First-principles data

According to DFT-PBE, Te_{Sb}^× in a sheet of Sb2Te3 (antimony(III) telluride) (supercell of 35 atoms) has a height difference Δz between the highest and lowest atoms of 7.431 Å, an average outward movement of the atoms coordinating the defect site of -0.003 Å and a maximum host-atom displacement Δr_max of 0.043 Å.
At the DFT-PBE level, Cl_{Se} (6-fold site) in a sheet of Bi3Se4 (on 1 of 16 sublattice sites) shows a height difference Δz between the highest and lowest atoms of 10.45 Å, an average distance from the dopant site to its 6 nearest neighbors of 3.155 Å and a per-atom area change ΔA/A0 of -1.788 %.